Computed values

## Si3GeN4O2 [P1]
MACE-MPA-0 (machine-learned potential) results
formation energy referenced to the Cmc21 phases of Si2N2O and Ge2N2O: 2.099 meV atom⁻¹